First-principles data

Q: What does vdW-DF2 give for HF adsorbate on the clean (110) surface of tantalum (associative (non-dissociative) adsorption at 0.81 nm⁻²) (remark: at best metastable, as a reacted form is lower in r2SCAN+rVV10)?
A: The shortest bond from adsorbate F to surface Ta is 2.63 Å.

Q: What does r²SCAN+rVV10 give for WF₆ adsorbed on bare θ-TaN(0001), ending in Ta (associative (non-dissociative) adsorption at 1.12 nm⁻²) (remark: the surface is metastable, as it has a lower form; at best metastable, as a reacted form is lower in r2SCAN+rVV10)?
A: The shortest bond from adsorbate F to surface Ta is 2.05 Å and the largest change in W-F bond length on adsorption is 0.221 Å.

Task: estimate the rev-vdW-DF2 result for HF adsorbed on bare TaC(100) (coverage 0.78 per nm², intact) (remark: at best metastable, as a reacted form is lower in r2SCAN+rVV10).
Answer: shortest bond from adsorbate F to surface Ta 2.48 Å